formula	symmetry	system	method	remark	result
α-quartz SiO2	P3221	Nb on Si's site, charge 0, spin 1/2, about C2 symmetry, nucleus: Nb with 4 O at 1.89 to 1.90 Å, part of the defect and with the most spin	HSE	not checked against measurements	quadrupole coupling eQVzz/h of ⁹³Nb -40.6 MHz; field-gradient asymmetry η 0.21
indium gallium zinc oxide	P2/m, #10	Cr substitutional on Ga, Ga and Zn ordered in rows, charge +2, spin 1/2, about Cs symmetry, nucleus: Ga with 5 O at 1.86 to 2.10 Å, 3.33 Å from the atom with the most spin, mean of 2 alike	HSE	the isotropic part lacks core polarization	principal ⁶⁹Ga hyperfine value (smallest in size) 5.51 MHz; principal ⁶⁹Ga hyperfine value (middle in size) 6.24 MHz; principal ⁶⁹Ga hyperfine value (largest in size) 7.13 MHz
otherwise clean Si(001)-(2×1) surface	-	band of the Si-H stretch of SiH bonded to Ge and two Si (one mode per cell) at the reacting site before the step H* + Cl* → HCl(g) (at the two atoms of one dimer (Si-H and Ge-Cl)), lateral cell size 2.4 nm²	GGA-PBEsol	-	harmonic wavenumber 2113 cm-1
N interstitial at the Σ5 (310)[001] symmetric tilt grain boundary in CsCl-type RhAl	-	1 solute atom per 0.84 nm²	GGA-PBEsol	not checked against measurements	segregation energy from an interstitial site in bulk RhAl (negative if bound) (most stable site) -2.61 eV
W(OH)* → W* + OH* on the W(110) surface	-	-	harmonic transition-state theory on r²SCAN+rVV10//rev-vdW-DF2	the same calculation in rev-vdW-DF2 missed its lab check on barriers	log10 of the forward rate constant in s⁻¹ (200 °C) 1.7; log10 of the forward rate constant in s⁻¹ (300 °C) 3.5; log10 of the forward rate constant in s⁻¹ (400 °C) 4.7; log10 of the backward rate constant in s⁻¹ (300 °C, per site at unit coverages) 5.6
unimolecular decomposition of SnF3(g) to SnF2(g) and F(g)	-	-	CCSD(T)//ωB97X-D3(BJ)	not checked against measurements	bond dissociation energy at 0 K 2.56 eV
wurtzite GaN with Ca on 25% of the cation sites and Ta on 12.5% of the cation sites	-	stress-free, one quasi-random Ga30Ca12Ta6N48 cell	GGA-PBEsol	not checked against measurements	static permittivity perpendicular to c (at fixed strain) 12.67; static permittivity along c (at fixed strain) 14.99
wz-ZnO with a cation-site Mg concentration of 50%	-	(0001) film, +2% biaxial strain, one Zn24Mg24O48 SQS	r²SCAN	not checked against measurements	lattice constant a 3.319 Å; lattice constant c 5.019 Å
the gas-phase reaction SiCl3(OSiMe3) → SiCl3 + OSiMe3	-	-	a collision-limit estimate on ωB97M-V//PBE0-D3(BJ)	not checked against measurements	log10 of an upper bound on the high-pressure rate constant in s⁻¹ (200 °C) -43.7; log10 of an upper bound on the high-pressure rate constant in s⁻¹ (300 °C) -32.6; log10 of an upper bound on the high-pressure rate constant in s⁻¹ (400 °C) -24.8
*CH3C(C)CHCCH3 + *O → *CH3C(C)CHCCH2 + *OH on Ru(0001)	-	-	optB88-vdW//rev-vdW-DF2	not checked against measurements	reaction energy (each species adsorbed separately) 0.47 eV
gaseous HfMeF	-	name: fluoro(methyl)hafnium	ωB97X-D3(BJ)	-	Hf-C distance 2.165 Å; Hf-F distance 1.894 Å; C-Hf-F angle 122 degrees
Ti(C6H6)2 adsorbed on C54-TiSi2(111) with Si termination	-	-	r²SCAN+rVV10//rev-vdW-DF2	the same calculation in rev-vdW-DF2 missed its lab check on binding energies	harmonic free energy of adsorption at 10 Pa (200 °C) 0.21 eV; harmonic free energy of adsorption at 10 Pa (300 °C) 0.48 eV; harmonic free energy of adsorption at 10 Pa (400 °C) 0.74 eV
slab of Pca2_1 HfO2(001) in contact on both sides with the Si face of short-circuited MoSi2(001) electrodes	-	8 cation planes thick, tetragonal MoSi2 strained to fit the film, abrupt single-domain model, polarization counted from cubic fluorite, at the interface that the polarization points toward	r²SCAN+rVV10	not checked against measurements; the film reconstructed here	distance from the film's outermost cations to the electrode's first plane 2.31 Å; buckling of the electrode's first plane 0.08 Å; Bader charge of the nearer half of the electrode -0.34 e/nm²; mean Bader charge of the film's outermost O -1.41 e; greatest height of the film's O beyond its outermost cations 0.63 Å
gaseous NiF2	-	-	PBE0-D3(BJ)	-	Ni-F distance (centre to ligand) 1.698 Å; intrinsic atomic orbital charge on the central Ni 1.33 e; Bader charge on the central Ni 1.31 e
a-SiBCN (8 at.% H, Si28B24N54C8H10 supercell)	-	reaction Si-N + HF → Si-F + H-N of one molecule with one Si-N bond, minimum from a search over such bonds	rev-vdW-DF2 on r²SCAN+rVV10 geometries	the same calculation in r2SCAN+rVV10 missed its lab check on reaction energies; the glass is a bond-switching model; this glass's gap and easiest reactions may be those of defects	reaction energy (from the free gas and the empty glass, negative if favourable) -2.66 eV
gaseous CoClBr	-	name: bromochlorocobalt	ωB97X-D3(BJ)	-	harmonic wavenumber (mode 1 of 4 in ascending order) 67 cm-1; harmonic wavenumber (mode 2 of 4 in ascending order) 68 cm-1; harmonic wavenumber (mode 3 of 4 in ascending order) 275 cm-1; harmonic wavenumber (mode 4 of 4 in ascending order) 477 cm-1
the gas-phase dissociative electron attachment e⁻ + GaMe2(NH2) → GaMe2⁻ + NH2	-	-	r²SCAN-D4//ωB97X-D3(BJ)	not checked against measurements	thermochemical threshold energy at 0 K 2.89 eV
vacuum-separated ZrO2 (010) slab containing 7 cation layers and constructed from the monoclinic structure (space group P21/c)	-	pristine surface	r²SCAN+rVV10	not checked against measurements	mean bond length in cation layer 1 (counted from the surface, mean of both faces) 2.092 Å; mean bond length in cation layer 2 (counted from the surface, mean of both faces) 2.145 Å; mean bond length in cation layer 3 (counted from the surface, mean of both faces) 2.140 Å; mean bond length in cation layer 4 (counted from the surface, mean of both faces) 2.143 Å
MgCu4In	F-43m, #216	-	r²SCAN + Boltzmann transport	this method missed its lab check	electron mean free path at 295 K, as ρλ over the phonon-limited resistivity 9.73 nm; current-weighted electron mean free path at 295 K 11.0 nm
reaction Rh(acac)3* → Rh(CH3C(O)CHC(CH2)O)(acac)2* + H* on Si-terminated MnP-type RhSi(011) (axes b < a < c)	-	acac: acetylacetonate	rev-vdW-DF2	the barrier may be too low, as DFT didn't follow the whole path	C-H distance in the transition state (breaking bond) 1.78 Å; magnitude of the transition state's imaginary frequency (rigid slab) 243 cm-1; net Bader charge on the adsorbate in the transition state -1.41 e; zero-point correction to the forward barrier -0.16 eV
neutral hydrolysis of the Si–N bond in SiH2(NH2)-NHSiH3 (a cluster model of H-rich nitride or polysilazane) in aqueous solution	-	associative route in pure H₂O, 3 explicit waters in addition to the reactants	LC-ωPBE-D3(BJ)/SMD//B3LYP-D4	this method missed its lab check	Gibbs energy of the product complex relative to the separated reactants (25 °C) -34.9 kJ/mol
carbon-doped oxide (SiCOH) with one CH3 per Si (amorphous Si22C22O33H66 model)	-	one Ar atom, at the top of the barrier in one periodic cell's bottleneck, closest contact 2.64 Å between Ar of the gas and H of the glass, opening centred 2.17 Å from the nearest atom of the undisturbed structure	r²SCAN+rVV10	the glass is a bond-switching model	harmonic wavenumber of the guest with the glass held still (highest mode) 140 cm-1; harmonic wavenumber of the guest with the glass held still (2nd highest mode) 80 cm-1
gas-phase dissociative ionization e⁻ + SiCpH3 → SiCpH2 + H⁺ + 2 e⁻	-	-	B2GP-PLYP-D3(BJ)//ωB97X-D3(BJ)	not checked against measurements	thermochemical threshold energy at 0 K 17.40 eV
polar o-HfO2 with 3.12% of the cations replaced by Mg and 1.56% of the O sites left vacant as compensation	-	stress-free, one Hf31MgO63 SQS, most favourable unconstrained ferroelectric reversal path identified in a cell of 32 f.u.	HSE06 on r²SCAN+rVV10 geometries	not checked against measurements	switching barrier 63.9 meV per formula unit